Calculated properties

According to PBEsol (partly with r2SCAN force constants) + T-matrix and Boltzmann transport, a substitutional Mn impurity at the C site in 4H-SiC (P63mc) (polytype 4H, k site, charge state +2, 3 unpaired e⁻, off-site Mn_i-V_C-like configuration, carrier scattering excluded, N_def = 1E20/cm³, 300 K, single-mode RTA) (remark: the same calculation in r2SCAN missed its lab check on dopants that give free carriers; the defect's scattering is probably a little low; leaves out scattering by the defect's spin or reorientation; from a small supercell, whose images affect the defect strongly) has a phonon frequency (below which 50% of the heat is carried) of 2.1 THz and a phonon mean free path (below which 50% of the heat is carried) of 1200 nm.